Simulation summary

With WC, we obtain for Na3Se4Ta (space group I-42m, no. 121) an electron effective mass of 0.99 mₑ.
With DFT (r2SCAN), we obtain for Al3InP2Sb2 (space group Cm, no. 8) (remark: doubtful) an electron effective mass of 0.32 mₑ.